Simulation summary

transition-state theory on optB88-vdW//r²SCAN+rVV10 (no better than guessing on published processes) predicts that the initial uptake of (2,4-dimethylpentadienyl)(ethylcyclopentadienyl)ruthenium with no inhibitor on Ru(0001) (clean) vs. a-TiO₂ (4.1 OH nm⁻²) (precursor at 10 Pa) (remark: r2SCAN+rVV10 missed its lab check on sticking probabilities; first steps on ideal surfaces, not a film's selectivity; one patch of a glass that a learned potential made; this approach missed its lab check on selectivity; uptake on Ru(0001) may be too high; uptake on TiO2 may be too low) has a log10 of the uptake rate ratio of Ru(0001) to TiO₂ at 150 °C of 0.0 and a log10 of the uptake rate ratio of Ru(0001) to TiO₂ at 350 °C of 1.8.